Calculated properties

According to DFT (r2SCAN), Sc$_{2}$FeSnSi (space group C2/m) has a largest spin moment within a sphere of 2.18 μB.